We ran HSE06 hybrid DFT on WNi₂ intermetallic (I4/mmm) and found that its calculated bandgap energy is 0.00 eV.

When tantalum chromium tungsten carbide (TaCrW₂C₃) (R3m) (with the lattice vectors of TaNbW₂C₃) is calculated with DFT (PBEsol), the density of states N(E) averaged over approximately EF ± 0.2 eV is 0.656 states/eV per atom.